Computed values

| formula | functional | result |
|---|---|---|
| hexagonal Na3Sb (10-10)/trigonal GaPO4 (10-10) | r2SCAN+rVV10 | shortest film–substrate distance 2.29 Å |
| Pm-3m TmMg(100) on Fm-3m Au(100), fit 3 | r2SCAN+rVV10 | shortest film–substrate distance 2.64 Å |
| P-3m1 Sb2Te(0001) on P63/mmc AuSn(0001) | r2SCAN+rVV10 | shortest film–substrate distance 2.86 Å; contact potential difference Φ(Sb2Te) − Φ(AuSn) -0.342 eV |
| α-Ga (001)/cubic GaAs (110) | r2SCAN+rVV10 | shortest film–substrate distance 2.45 Å; interface dipole -0.445 eV |